Calculated properties

According to r2SCAN+rVV10, BeSiSe3 (Cm) (no spin) has a calculated band gap of 0.1 eV.

At the r2SCAN level, Pt2Al3Ge (Pnma) shows a magnetic moment of 0.0 μB/atom.

According to r2SCAN, Pd2TeS (P-4m2) has a volume of 23 Å³/atom.

According to r2SCAN with the coupling to phonons, YSc2Zr (R-3m) (spin-orbit: if heavy) has a Sommerfeld coefficient γ in r2SCAN, with any correction for spin-orbit coupling of 31.39 mJ/(mol K²).

At the r2SCAN level, Mn2Ni8Ga3Al2Si (R3m) shows a bulk modulus of 168 GPa.

According to r2SCAN, Ba6Hf5TaO17N (Pmmm) has an electronic permittivity of 4.75, a lowest optical vibration of -261 cm⁻¹ and a highest vibration at Γ, with the longitudinal shift of 781 cm⁻¹.

According to r2SCAN+rVV10, MgAl3NOF12 (Pmm2) has a bulk modulus of 107 GPa.

According to r2SCAN, a (100) slab of galenobismutite (PbBi2S4) has an ionization potential of 5.4 eV.